Calculated properties

Q: What does r2SCAN+SOC give for a neutral In-on-Au antisite in ScAuIn5 in P4/mmm (28-atom cell)?
A: The density of states within about 0.4 eV of the Fermi level is 0.413 states/eV per atom.

Task: estimate the r²SCAN result for a (001) slab of cesium mercury gallium telluride (CsHg2GaTe4) in I222, no. 23 (9.4 Å film).
Answer: surface energy 0.12 J/m2

Task: estimate the GGA-PBEsol result for YAu3Ga2 in C2/m.
Answer: volume 18.4 Å³/atom

Q: What does r²SCAN give for Ni3Se4O10Cl2 in C2/m, no. 12 (remark: not the ground state)?
A: The largest spin moment on one atom is 1.678 μB.